Calculated properties

Calculations on gaseous GeMe2Et (name: ethyldimethylgermanium) with G0W0@ωB97X-D3(BJ)//ωB97X-D3(BJ) (remark: not checked against measurements) yield an ionisation energy of occupied level 13, counted from the highest, degenerate levels grouped of 20.2 eV, an ionisation energy of occupied level 14, counted from the highest, degenerate levels grouped of 22.0 eV, an ionisation energy of occupied level 15, counted from the highest, degenerate levels grouped of 22.5 eV and an ionisation energy of occupied level 16, counted from the highest, degenerate levels grouped of 24.0 eV.